{"compound": "anatase TiO₂", "system": "nickel-on-titanium substitution (Ni_Ti), charge +2, spin 1, about C2 symmetry, nucleus: Ti with 6 O at 1.87 to 2.37 Å, 2.37 Å from the atom with the most spin, mean of 2 alike", "method": "DD-PBE0 on HSE06 geometries", "remark": "a lower, rearranged state exists", "net spin on the atom (in its Voronoi cell) [electrons]": -0.008}
{"compound": "a-InGaZnO (In:Ga:Zn = 2:1:2) with one O atom replaced by F", "system": "fourfold-coordinated O site, originally 1.88 Å from Zn, 2.07 Å from Ga, 2.16 and 2.34 Å from two In", "method": "DD-PBE0", "remark": "a learned potential made the glass; not checked against measurements; one site in one model", "Fermi level, counted upwards from the conduction band minimum, at which the ion takes two electrons and parts into a neutral O vacancy and a distant ion (charge +1) [eV]": 0.53}
{"compound": "amorphous indium gallium zinc oxide with an atomic ratio of In:Ga:Zn = 3:1:2", "system": "O atom (bonded to 1 In and 2 Ga; 2.78 Å from the defect) at interstitial H (charge +1; as a hydroxyl; nearest metals Zn at 2.4 Å, Zn at 2.5 Å, Zn at 2.7 Å, Zn at 2.8 Å and Ga at 3.1 Å)", "method": "DFT-r2SCAN", "remark": "such values missed their lab check; a learned potential made the glass; the sign means little, as η is near 1", "quadrupole coupling C_Q of ¹⁷O [MHz]": 4.63, "field-gradient asymmetry η": 0.91}
{"compound": "hydroxylated α-Al2O3(0001), with 15.3 bridging OH per nm²", "system": "band of the bend of CH bonded to two C and Ru (mixed with the C-C stretch of CH bonded to two C and Ru; the 3rd highest in wavenumber of 5 such; 3 modes per cell) at the reacting site after the step O-H* + Ru(EtCp)2 → O-Ru(EtCp)* + EtCpH, 1.4 nm² cell", "method": "DFT-PBEsol", "remark": "not checked against measurements; the product may have lower forms", "infrared intensity (per cell, field normal to the surface) [km/mol]": 1.0}
{"compound": "ScAl", "space_group": "Pm-3m", "system": "La on Sc's site", "method": "optB86b-vdW on r2SCAN geometries", "remark": "not checked against measurements; may not be converged with the cell's size", "solution energy (against bulk La and bulk Sc) [eV]": 0.86}
{"compound": "gaseous AsH2(NiPr2)", "system": "name: (diisopropylamino)arsine", "method": "binary-encounter-Bethe (BEB) theory on Hartree-Fock orbitals with an ωB97M-V threshold", "remark": "not checked against measurements", "electron-impact ionization rate coefficient (Maxwellian electrons, kT = 2 eV) [m³/s]": 7.1e-16, "electron-impact ionization rate coefficient (Maxwellian electrons, kT = 3 eV) [m³/s]": 4.9e-15, "electron-impact ionization rate coefficient (Maxwellian electrons, kT = 5 eV) [m³/s]": 3e-14, "electron-impact ionization rate coefficient (Maxwellian electrons, kT = 10 eV) [m³/s]": 1.6e-13}
{"compound": "CdSe", "space_group": "P63mc", "system": "wurtzite structure, in tension along [10-10], other stresses relaxed", "method": "DFT-r2SCAN", "distance between the Cd-Se neighbours that the load stretches most (at 12.5% tensile strain) [Å]": 2.772, "distance between the Cd-Se neighbours that the load stretches most (at 15% tensile strain) [Å]": 2.816, "distance between the Cd-Se neighbours that the load stretches most (at 17.5% tensile strain) [Å]": 2.869, "distance between the Cd-Se neighbours that the load stretches most (at 19.3% tensile strain) [Å]": 2.939, "distance between the Cd-Se neighbours that the load stretches most (at 20% tensile strain) [Å]": 2.971, "distance between the Cd-Se neighbours that the load stretches most (at 20.6% tensile strain) [Å]": 3.000}
{"compound": "amorphous InGaZnO₄ surface carrying 6.9 × 10¹⁴ OH/cm²", "system": "band of the Ga-O stretch of O bonded to Ga and Mo (mixed with the Mo-O stretch of O bonded to Ga and Mo; one mode per cell) at the reacting site after the step O-MoO2Cl* + H2O → O-MoO2(OH)* + HCl (earlier: MoO2Cl2 binds at O-H and loses Cl as HCl), 1.2 nm² supercell", "method": "r2SCAN+rVV10", "remark": "not checked against measurements; one small patch, and a learned potential made the glass; the product may have lower forms", "infrared intensity (per cell, field normal to the surface) [km/mol]": 13}
{"compound": "tantalum (110) surface, bare before adsorption, with 1.1 × 10¹⁴ Cl atoms/cm² adsorbed", "system": "surface unit cell of 0.92 nm²", "method": "rev-vdW-DF2//r2SCAN+rVV10", "remark": "r2SCAN+rVV10 missed its lab check on level shifts", "work function [eV]": 4.79, "change in work function from the unmodified surface [eV]": -0.15}
{"compound": "HF₂⁻-induced Ge–Ge cleavage of Ge(GeH₃)(OH)F-GeH₃ in water (cluster model for Ge)", "system": "3 additional explicit water molecules, 1 M etchant, associative mechanism", "method": "ωB97M-V/SMD//B3LYP-D4", "remark": "this method missed its lab check; ωB97M-V's barriers for Ge and SiGe are far above those from measured etch rates", "Gibbs energy barrier at 25 °C (largest rise from the reactants or any minimum reached first) [kJ/mol]": 124.6, "log10 of the Eyring rate per bond in s⁻¹ (25 °C, 1 mol/L of etchant)": -9.0, "log10 of the second-order Eyring rate constant per bond in L mol⁻¹ s⁻¹ (25 °C, dilute limit)": -9.0}
{"compound": "TaI5 adsorbed on Al-terminated Al3Ta(110) precovered with 7.2 CH3 per nm²", "system": "1.4 nm² cell", "method": "rev-vdW-DF2", "remark": "the layer has a lower arrangement that the search missed", "net Bader charge on the adsorbate [e]": -0.05, "work function change on adsorption [eV]": -0.13, "highest harmonic wavenumber of the adsorbate [cm-1]": 211}
{"compound": "C_Si substitutional defect at the coincidence-site interface of tetragonal-phase WSi₂(110) and N-terminated TiN(111)", "system": "A = 0.71 nm² per solute, coincidence lattice of 4:9 surface meshes, azimuthal rotation 0.2°, TiN strained by 1.2% and 0.4%", "method": "DFT-r2SCAN", "remark": "not checked against measurements; an idealized interface, with no sites tried inside the TiN; the fracture surfaces are metastable", "free-surface segregation energy from a substitutional site in bulk WSi2 (negative if bound) (solute on the WSi2 fracture surface) [eV]": -2.98}
{"compound": "the reaction BH2OC(CH3)(CHC(CH3)(O))* → BHOC(CH3)(CHC(CH3)(O))* + H* on Rh(100)", "method": "rev-vdW-DF2", "remark": "this method missed its lab check", "energy of the transition state relative to the gas-phase reactant [eV]": -1.91}
{"compound": "bare (010) surface of β-Ga₂O₃", "system": "etch step CHF3(g) → CF2 (near the surface, with no covalent bond to it) + F (on 2 Ga) + H (on 1 O) (CHF3 breaking its C-F bond), 1.37 nm² supercell", "method": "r2SCAN+rVV10", "remark": "other bonds change too; the surface is metastable, as it has a lower form", "change in the cell's outward dipole (at the transition state, from the surface before the step) [e Å]": 0.18}
{"compound": "amorphous In-Ga-Zn oxide (In:Ga:Zn = 3:1:1)", "system": "nearest metal to an H on metal at interstitial H (charge -1)", "method": "LAK ΔSCF on r2SCAN geometries", "remark": "not checked against measurements; a learned potential made the glass; without the cell's charged background, about 0.2 eV higher per unit of positive charge; some sites aren't minima in HSE06; some sites include a lasting rearrangement of the glass; most sites probably have a lower form", "core-level In 3d binding-energy shift (relative to its element's mean in the defect-free film, mean over 18 sites where that is In) [eV]": -0.17, "core-level In 3d binding-energy shift (relative to its element's mean in the defect-free film, lowest of 18 sites where that is In) [eV]": -0.50, "core-level In 3d binding-energy shift (relative to its element's mean in the defect-free film, highest of 18 sites where that is In) [eV]": 0.13, "core-level In 3d binding-energy shift (relative to its element's mean in the defect-free film, mean over the 4 sites where it's bonded to 4 O and 1 H) [eV]": -0.10, "core-level In 3d binding-energy shift (relative to its element's mean in the defect-free film, mean over the 14 sites where it's bonded to 5 O and 1 H) [eV]": -0.19}
{"compound": "reaction Al(CH3CH(CH2)CH3)(MeCp)* → Al(CH3CH(CH2)CH3)* + (MeCp)* on Al/Sc-terminated Al3Sc(111)", "method": "r2SCAN+rVV10//rev-vdW-DF2", "remark": "this method puts whole depositions too far uphill", "reaction energy (each species adsorbed separately) [eV]": -0.97}
{"compound": "near-interface V_O–S complex for SiO₂ on polar-face 4H-SiC", "system": "0.7 Å inside the amorphous SiO₂ layer from interface 2, which it forms with the C face ((0001̄)) of 4H-SiC", "method": "HISS", "remark": "one site in one model; shallow levels aren't counted", "stable charge with the Fermi level at the VBM of 4H-SiC [e]": 1, "stable charge with the Fermi level at the CBM of 4H-SiC [e]": 0.00}
{"compound": "cubic Y2O3", "space_group": "Ia-3", "system": "Ge on Y's site next to interstitial H, charge +1, spin 1/2, on the Y site with 6 O at a mean 2.28 Å, about C1 symmetry, nucleus: Ge with 3 O at 1.81 to 1.85 Å, part of the defect and with the most spin", "method": "DD-PBE0 on HSE06 geometries", "remark": "this charge is never the stable one", "quadrupole coupling eQVzz/h of ⁷³Ge [MHz]": -21.3, "net spin on the atom (in its Voronoi cell) [electrons]": 0.347}
{"compound": "elementary step HCOOH* → CHOH* + O* on PF₃-covered Ru(0001) with 2.9 preadsorbed PF₃ per nm²", "system": "1.02 nm² surface supercell", "method": "RPBE//rev-vdW-DF2", "remark": "an adsorbed state may be short-lived", "reverse activation barrier from the separately adsorbed products [eV]": 1.03}
{"compound": "cleavage of the Si–O bond in Si(CH₃)(OH)₂-OSi(OH)₃, a molecular model of low-k organosilicate glass, by aqueous H₃PO₄ + H₃O⁺", "system": "microsolvated by 3 additional H2O, c(preassociated etchant) = 1 mol/L, associative path", "method": "ωB97M-V/SMD//B3LYP-D4", "remark": "this method missed its lab check", "electronic energy of the reactant complex relative to the separated reactants [kJ/mol]": -66.6, "electronic energy of the first transition state relative to the separated reactants (Si-O forms and H transfer) [kJ/mol]": -22.2, "electronic energy of the first intermediate relative to the separated reactants (adduct) [kJ/mol]": -37.1, "electronic energy of the second transition state relative to the separated reactants (H transfer) [kJ/mol]": -0.7, "electronic energy of the second intermediate relative to the separated reactants (adduct) [kJ/mol]": -3.4, "electronic energy of the third transition state relative to the separated reactants (Si-O breaks) [kJ/mol]": 1.1}
{"compound": "bare Al(111)", "system": "N atom (in C6H14N; bonded to 2 C, and to Al of the surface) of the adsorbed product of the step SiH3(NiPr2) → SiH3* + NiPr2*, coverage 0.91 per nm²", "method": "r2SCAN ΔSCF on r2SCAN+rVV10 geometries", "remark": "its lab check passed, but had no case like this; the product may have lower forms", "core-level N 1s binding energy (from the Fermi level, calibrated to one measured line) [eV]": 397.02}
{"compound": "reaction Al(CH3)3* → Al(CH3)2* + CH3* on Al-terminated θ-CuAl2(001) precovered with 3.8 (Cp) per nm²", "system": "1.83 nm² surface supercell", "method": "r2SCAN+rVV10//rev-vdW-DF2", "remark": "the same calculation in rev-vdW-DF2 missed its lab check on clean surfaces' barriers; the barrier may be far too high, as the path may not begin at the reactant's lowest pose; the surface itself rearranges; the layer rearranges into a higher form than its reference, and a lower one may exist; the search may have missed a lower arrangement of the layer", "energy of the transition state relative to the gas-phase reactant [eV]": 0.62}
{"compound": "R3m InGaZnO₄ with Ge substituted for 4% of the Zn atoms (4.9×10²⁰ cm⁻³)", "system": "layered Ga/Zn ordering, periodically repeated neutral impurities, r2SCAN lattice of the pure host crystal, spin-orbit coupling not included", "method": "LAK on r2SCAN geometries", "remark": "the same calculation in HSE06 missed its lab check", "rise of the absorption edge (undoped host with as many electrons in rigid bands) [eV]": 1.119, "optical effective mass (undoped host with as many electrons in rigid bands) [m_e]": 0.417, "unscreened plasma energy (undoped host with as many electrons in rigid bands) [eV]": 1.80}
{"compound": "barium-doped Hf₀.₅Zr₀.₅O₂ in the polar Pca2_1 phase, Ba on 3.12% of cation sites with compensating V_O on 1.56% of O sites", "system": "(001) film with εxx = εyy = -2% in the film plane, one Zr₁₆Hf₁₅BaO₆₃ SQS supercell, homogeneous reversal, former spacer layers carrying the polarization afterwards and former polar layers acting as spacers", "method": "DFT-r2SCAN", "remark": "not checked against measurements", "switching barrier [meV per formula unit]": 77.1, "energy of the reversed state relative to the start, with the dopants left in place [meV per formula unit]": 35.8, "spontaneous polarization (half the charge switched along c) [μC/cm²]": 53.6}